LAK on r2SCAN geometries predicts that a Ga atom (neighbours O at 1.81, 1.84 and 1.92 Å; H at 1.63 Å; nearest metal Zn at 2.95 Å; 1.63 Å from the defect) at an O vacancy holding one H (charge +1; as H on metal; the missing O was bonded to 2 Ga and 1 Zn; nearest metals Zn at 2.0 Å, Ga at 2.5 Å, Ga at 3.3 Å, In at 3.6 Å and In at 3.7 Å) in InGaZnO4 (amorphous, low density, 4.75 g/cm³) (remark: such values missed their lab check; a learned potential made the glass; includes a lasting rearrangement of the glass) has a gallium-71 quadrupolar coupling C_Q of -19.5 MHz and an EFG asymmetry parameter η of 0.82.